At the transition-state theory on rev-vdW-DF2//r2SCAN+rVV10 level, the reaction Hf(NMe2)4 → HfC8H24N4(H)* (in which the surface's O-H bond parts, with what it took from the surface in brackets; Hf(NMe2)4 = tetrakis(dimethylamido)hafnium) at a full inhibitor layer of isopropanol (bound by iPrOH + OH* → C3H7O* + H2O; 5.0 per nm²), less one molecule per cell, on OH-terminated amorphous HfO2 (6.7 OH nm⁻²) (1.19 nm² surface unit cell, gas-phase pressure of 10 Pa) (remark: not checked against measurements; one patch of a glass that a learned potential made; the product can fall back, so it assumes a further step that takes 1 s; with estimated vibrations) shows a lg(r_net / s⁻¹) per site, competing pathways excluded, T = 150 °C of -27.5, a lg(r_net / s⁻¹) per site, competing pathways excluded, T = 250 °C of -26.2 and a lg(r_net / s⁻¹) per site, competing pathways excluded, T = 350 °C of -25.3.
According to transition-state theory on r2SCAN+rVV10, tricarbonyl(trimethylenemethane)ruthenium adsorbed on a full inhibitor layer of isopropanol (bound by iPrOH → C3H7O* + ½ H2; 5.0 per nm²), less one molecule per cell, on clean TiN (100) facet (1.78 nm² surface unit cell, gas-phase pressure of 10 Pa) (remark: not checked against measurements; its electronic state is in doubt; with estimated vibrations) has a log10 of the fractional coverage of physisorbed or chemisorbed intact molecules in equilibrium with the gas at 250 °C, not counting reactions of -8.9.